hexagonal gallium(III) nitride, Ga-site Re, charge +1, spin 1/2, about Cs symmetry, nucleus: Ga with 4 N at 1.93 to 1.97 Å, 3.15 Å from the atom with the most spin by r2SCAN on HSE06 geometries (remark: the sign means little, as η is near 1) → quadrupole coupling eQVzz/h of ⁶⁹Ga 9.38 MHz